CaCl2-type TiO2 (space group Pnnm), under -1.2% of biaxial strain in the (100) plane / DFT-PBE / calculated widest gap in the density of states around E_F 1.864 eV / calculated energy of the lowest unoccupied state relative to the highest occupied state 1.864 eV; vs experiment: unstrained TiO2 (anatase, I41/amd): band gap 3.3 eV (approximate value)
GeSi11 (space group No. 8) / LAK / calculated widest gap in the density of states around E_F 0.979 eV / calculated energy of the lowest unoccupied state relative to the highest occupied state 0.979 eV
3C-GaP / PBE+D3(BJ) / calculated widest gap in the density of states around E_F 1.587 eV / calculated energy of the lowest unoccupied state relative to the highest occupied state 1.587 eV; vs experiment: band gap 2.26 eV (approximate)
B20 OsSi / DFT (LDA) / calculated widest gap in the density of states around E_F 0.623 eV / calculated energy of the lowest unoccupied state relative to the highest occupied state 0.623 eV; vs experiment: band gap 0.34 eV (cubic)
Li4AgCl5 (space group No. 139) / DFT-HSE06 / calculated widest gap in the density of states around E_F 3.316 eV / calculated energy of the lowest unoccupied state relative to the highest occupied state 3.316 eV
1T-HfS2 (space group P-3m1), neutral S interstitial, under -1% of biaxial strain in the (0001) plane, 27-atom cell / DFT-HSE06 / calculated widest gap in the density of states around E_F 1.600 eV / calculated energy of the lowest unoccupied state relative to the highest occupied state 1.600 eV; vs experiment: HfS2 (P-3m1): band gap 1.96 eV (n-type)
YScInN3 (space group No. 8), carbon incorporated on the nitrogen sublattice (site 2 of 6), 1 of 12 replaced / DFT-PBEsol / calculated widest gap in the density of states around E_F 0.595 eV / calculated energy of the lowest unoccupied state relative to the highest occupied state 0.000 eV
InGa4AlN6 (space group No. 156), neutral interstitial gallium, 36 atoms per supercell / PBE0@PBE (remark: doubtful) / calculated widest gap in the density of states around E_F 1.372 eV
Cd6S5Se (space group No. 156) / DFT-HSE06 / calculated widest gap in the density of states around E_F 1.798 eV / calculated energy of the lowest unoccupied state relative to the highest occupied state 1.798 eV
InGa3Al2N6 (space group No. 6), scandium incorporated on the aluminum sublattice (site 2 of 2), 1 of 4 replaced / LAK / calculated widest gap in the density of states around E_F 2.227 eV / calculated energy of the lowest unoccupied state relative to the highest occupied state 2.227 eV
wurtzite AlN (space group P63mc), neutral Al vacancy, 36-atom cell / DFT-PBEsol / calculated widest gap in the density of states around E_F 3.249 eV / calculated energy of the lowest unoccupied state relative to the highest occupied state 0.360 eV; vs experiment: undoped AlN (2H, P63mc): band gap 6.2 eV (300 K)
ordered ZrS1.5Se0.5 (space group No. 156), neutral selenium vacancy, 24 atoms per supercell / DFT-HSE06 (remark: doubtful: the moment doesn't fit the electron count, so bands are partly filled on this k-mesh) / calculated widest gap in the density of states around E_F 0.618 eV / calculated energy of the lowest unoccupied state relative to the highest occupied state 0.000 eV / cell spin magnetic moment 1.5 μB / maximum site-projected spin moment 0.212 μB
ordered CaW0.5Mo0.5O4 (space group No. 5), nitrogen incorporated on the oxygen sublattice (site 1 of 4), with 12.5% nitrogen / PBE0@PBE (remark: doubtful) / calculated widest gap in the density of states around E_F 2.664 eV
ordered Ge0.5Si0.5O2 (space group No. 14), neutral germanium-on-silicon antisite, 36 atoms per supercell / DFT-PBEsol / calculated widest gap in the density of states around E_F 2.787 eV / calculated energy of the lowest unoccupied state relative to the highest occupied state 2.787 eV
ordered Na0.5Li0.5BaH3 (space group No. 225), lead incorporated on the sodium sublattice, 1 of 4 replaced / revTPSS / calculated widest gap in the density of states around E_F 1.643 eV / calculated energy of the lowest unoccupied state relative to the highest occupied state 0.000 eV
S (space group No. 154), selenium substitutional, 1 of 27 replaced / DFT-PBE / calculated widest gap in the density of states around E_F 2.425 eV / calculated energy of the lowest unoccupied state relative to the highest occupied state 2.425 eV; vs experiment: undoped S (Fddd): band gap 2.6 eV (300 K)